We ran PET-OMat-S+D3(BJ) (machine-learned potential) on Y₃Sc₄N₇ (space group C2/m) (biaxially strained by -3.6% in the (001) plane) and found that its energy relative to the unstrained structure is 45.74 meV per atom and its mean biaxial stress (tension positive) is -17.28 GPa.
When Mg₃ZnO₄ (space group Pm3̄m) (biaxially strained by +1.6% in the (001) plane) is calculated with PET-MAD-S 1.6 (machine-learned potential), the energy relative to the unstrained structure is 4.454 meV per atom and the mean biaxial stress (tension positive) is 4.547 GPa.
When TiSi₂NbC₄ (space group P3m1) (biaxially strained by -0.8% in the (0001) plane) is calculated with PET-OMAD-S (machine-learned potential), the energy relative to the unstrained structure is 1.776 meV per atom and the mean biaxial stress (tension positive) is -2.994 GPa.
When rutile HfO₂ (uniaxial [110] strain of +3%) is calculated with SevenNet-0+D3(BJ) (machine-learned potential), the energy relative to the unstrained structure is 11.96 meV per atom and the uniaxial stress (tension positive) is 9.960 GPa.
When YSc₃AlN₅ (space group Imm2) (biaxially strained by +2.4% in the (010) plane) is calculated with MACE-MPA-0 (machine-learned potential), the energy relative to the unstrained structure is 15.89 meV per atom and the mean biaxial stress (tension positive) is 8.694 GPa.
We ran PBE+D3(BJ) on RbPb₂I₅ (space group I4/mcm) (biaxially strained by +2.25% in the (110) plane) and found that its energy relative to the unstrained structure is 3.955 meV per atom and its mean biaxial stress (tension positive) is 0.713 GPa.
When BaSrTi₂O₆ (space group Imm2) (biaxially strained by -0.75% in the (001) plane) is calculated with rigid-ion Morse (force field) (remark: doubtful), the energy relative to the unstrained structure is 1.554 meV per atom and the mean biaxial stress (tension positive) is -2.697 GPa.
When CdSeO₃ (space group Pnma) ((010) in-plane biaxial strain of +2.4%, no out-of-plane cell relaxation) is calculated with PET-OMAD-S (machine-learned potential), the energy relative to the unstrained structure is 8.512 meV per atom and the mean biaxial stress (tension positive) is 3.869 GPa.
We ran GGA-PBEsol on Ge₇C (space group P3m1) (biaxially strained by +1.6% in the (0001) plane) and found that its energy relative to the unstrained structure is 5.415 meV per atom and its mean biaxial stress (tension positive) is 2.754 GPa.
We ran DFT-LDA on Si₃Sn (space group P4̄m2) (biaxially strained by -0.8% in the (001) plane) and found that its energy relative to the unstrained structure is 1.231 meV per atom and its mean biaxial stress (tension positive) is -1.102 GPa.
We ran GGA-PBE on RbKCa2F6 (space group Fm-3m) (+3% uniaxial strain along [001]) and found that its energy relative to the unstrained structure is 4.331 meV per atom and its uniaxial stress (tension positive) is 2.461 GPa.
When w-BN (space group P6₃mc) (uniaxial [0001] strain of +0.5%) is calculated with GGA-PBEsol, the energy relative to the unstrained structure is 0.456 meV per atom and the uniaxial stress (tension positive) is 5.127 GPa.
When Cs₂LuAgI₆ (space group Fm3̄m) ([110]–[001] shear strain: +1.5%) is calculated with revPBE+D3(BJ), the energy relative to the unstrained structure is 0.056 meV per atom and the shearing stress (τ) is 0.075 GPa.
When Ge3Si5 (space group Pmm2) (+1% biaxial strain in the (001) plane) is calculated with GFN1-xTB (tight binding), the energy relative to the unstrained structure is 1.659 meV per atom and the mean biaxial stress (tension positive) is 1.148 GPa.
When GaAl₂F₉ (space group P4/mmm) (-1.5% strain along the [110] axis, no transverse cell relaxation) is calculated with GGA-PBEsol (remark: doubtful), the energy relative to the unstrained structure is 2.402 meV per atom.
When Sn5Si3 (space group P1) (-0.8% biaxial strain in the (001) plane) is calculated with SevenNet-0 (machine-learned potential), the energy relative to the unstrained structure is 0.658 meV per atom and the mean biaxial stress (tension positive) is -0.474 GPa.
We ran GFN1-xTB (tight binding) on InGa₂P₃ (space group Imm2) (biaxially strained by +2% in the (001) plane) and found that its energy relative to the unstrained structure is 5.658 meV per atom and its mean biaxial stress (tension positive) is 1.906 GPa.
When Cu₂O (space group Pn3̄m) (biaxially strained by +1% in the (111) plane) is calculated with rigid-ion Morse (force field), the energy relative to the unstrained structure is 0.835 meV per atom and the mean biaxial stress (tension positive) is 1.073 GPa.
When HfTi₄V₂N₇ (space group R3m) (biaxially strained by -0.75% in the (0001) plane) is calculated with PET-OMat-S (machine-learned potential), the energy relative to the unstrained structure is 1.520 meV per atom and the mean biaxial stress (tension positive) is -3.372 GPa.
When WMoSe4 (space group P-6m2) (-1% biaxial strain in the (0001) plane) is calculated with rev-vdW-DF2, the energy relative to the unstrained structure is 3.060 meV per atom and the mean biaxial stress (tension positive) is -2.295 GPa.
When TiSiC₂ (space group P3m1) (biaxially strained by -1.5% in the (112̄0) plane) is calculated with MACE-MPA-0+D3(BJ) (machine-learned potential), the energy relative to the unstrained structure is 5.095 meV per atom and the mean biaxial stress (tension positive) is -4.740 GPa.
When KLaHfSnO₆ (space group P4mm) (biaxially strained by +2.4% in the (001) plane) is calculated with MACE-MPA-0 (machine-learned potential), the energy relative to the unstrained structure is 14.35 meV per atom and the mean biaxial stress (tension positive) is 6.640 GPa.
When a 2D slab of NiTe (ε_biax = +1.2% in plane) is calculated with r²SCAN (remark: doubtful), the energy relative to the unstrained structure is 0.981 meV per atom.
When Ga₂PAs (space group P3m1) (biaxially strained by +1.5% in the (0001) plane) is calculated with DFT-LDA, the energy relative to the unstrained structure is 5.481 meV per atom and the mean biaxial stress (tension positive) is 2.730 GPa.